Simulation summary

Crystal; Symmetry; System; Theory; Remark; Result
non-crystalline SiO2 carrying 4.1 OH per nm² of surface; -; "surface O atom (bonded to H and Si, and to Mg of the adsorbate; 0.2 Å below the adsorbate-free surface's top heavy atom) beside the adsorbed product of the step O-H* + O-Mg(C5H5)* → (O)2Mg* + CpH (earlier: MgCp2 binds at O-H and loses Cp as CpH), coverage 0.69 × 10¹⁴ cm⁻²"; r2SCAN on r2SCAN+rVV10 geometries; "one small patch, and a learned potential made the glass; the surface is metastable, as it has a lower form; the product may have lower forms"; "ground-state Bader charge of O -1.48 e; net Bader charge of the core-ionized oxygen atom, core-hole charge included -0.85 e"
ZrPtAl; P-62m; r2SCAN structure; PBEsol; -; "G/A (ballistic) across (0001) 0.635 ×10¹⁵ S/m²; G/A (ballistic) across (10-10) 0.326 ×10¹⁵ S/m²; G/A (ballistic) across (11-20) 0.321 ×10¹⁵ S/m²; G/A (ballistic) across (10-11) 0.569 ×10¹⁵ S/m²"
Ni(CO)4 adsorbed on the C2H5-precovered (4.3 nm⁻²), Al/Ni-terminated NiAl(110) surface; -; surface cell area 0.94 nm²; RPBE//rev-vdW-DF2; the same calculation in rev-vdW-DF2 missed its lab check on clean surfaces; energy of adsorption (negative = exothermic) 0.67 eV
substitutional Zr at a site 4.4 Å below the Mo(110) surface; -; -; RPBE on rescaled rev-vdW-DF2 geometries; the same calculation in rev-vdW-DF2 missed its lab check on pure metals; substitution energy of Zr for Mo relative to bulk Zr and bulk Mo -0.20 eV
monoclinic hafnium dioxide; P2_1/c; Cr-for-Hf substitution (Cr_Hf), charge -1, spin 3/2, about C1 symmetry, nucleus: O with 1 Cr at 1.92 Å and 2 Hf at 2.02 to 2.11 Å, 1.92 Å from the atom with the most spin; r2SCAN on HSE06 geometries; -; "¹⁷O quadrupole coupling constant -2.06 MHz; local spin population from Voronoi analysis 0.032 electrons"
tetragonal (P42/nmc) HfO2 with Al on 6.25% of the cation sites and compensating vacancies on 1.56% of the O sites; -; clamped to the polar phase's (001) plane at 0% biaxial strain, in its own lowest orientation, one quasi-random Hf30Al2O63 cell; PBEsol; "the same calculation in r2SCAN+rVV10 missed its lab check; the tetragonal cell is distorted, and is tetragonal only on average"; "average low-frequency dielectric constant at constant strain 29.8; strain-clamped static relative permittivity normal to the film, fourfold axis perpendicular to the film normal 35.1; lowest principal static κ at fixed strain 21.4; intermediate principal static dielectric constant (strain-clamped) 32.3; highest principal static k value at fixed strain 35.7"
GaN (wurtzite), Be content 8.33% and Zr content 8.33% of cation sites; -; zero external stress, random alloy modelled by one Ga40Be4Zr4N48 SQS; r2SCAN+rVV10; -; "average Born effective charge of N perpendicular to the c axis -2.69 e; Z*33(N), mean, with axis 3 along c -2.86 e"
[GeF2(OH)4]²⁻ + HF ⇌ [GeF3(OH)3]²⁻ + H2O in water; -; -; ωB97M-V/SMD//B3LYP-D4 with 12 explicit outer waters; not checked against measurements, and ωB97M-V/SMD's mean absolute error on binding constants is 1.8 log units; "common logarithm of the reaction equilibrium constant at 25 °C 7.0; ΔG° of reaction at 25 °C -40.0 kJ/mol"
one Cu atom on free-standing monolayer 1H-WSe2 with one Se vacancy in the upper face; -; -; HSE06+rVV10 on r2SCAN+rVV10 geometries; the same calculation in r2SCAN+rVV10 missed its lab check; "depth of the deepest binding site below the free-atom energy (positive if bound) 2.98 eV; lowest-energy-site energy with respect to an adatom on the pristine monolayer -2.06 eV"
gas-phase ion-pair formation e⁻ + TiCpH → TiCp⁺ + H⁻ + e⁻; -; -; ωB97M-V//ωB97X-D3(BJ); not checked against measurements; thermochemical threshold Eth(0 K) 7.90 eV
gas-phase ion-pair formation e⁻ + CuCl(NCMe) → CuCl⁻ + MeCN⁺ + e⁻; -; NCMe: acetonitrile; ωB97M-V//ωB97X-D3(BJ); "not checked against measurements; unsure, as CCSD(T) disagrees"; thermochemical threshold Eth(0 K) 12.27 eV
La-doped rocksalt Al0.67Sc0.33N with 16.7% of the cation sites substituted; -; zero external stress, random alloy modelled by one Al24Sc16La8N48 SQS; PBEsol; the same calculation in r2SCAN+rVV10 missed its lab check; energy above the wurtzite phase 137.4 meV per formula unit